Simulation summary

A N-site vacancy neighboring a Be atom occupying a B lattice site in cubic boron nitride (BN) (F-43m, no. 216) (charge +1, spin 1/2, about C3v symmetry, nucleus: B with 3 N at 1.49 Å, with the most spin, mean of 3 alike) was studied in HSE06 hybrid DFT (remark: in a test radical the isotropic part was over 25% off the all-electron value), where its principal ¹¹B hyperfine value (smallest in size) equals 3.61 MHz, its principal ¹¹B hyperfine value (middle in size) equals 3.73 MHz, its principal ¹¹B hyperfine value (largest in size) equals 36.8 MHz and its core-polarization part of the isotropic ¹¹B hyperfine coupling equals -13.4 MHz.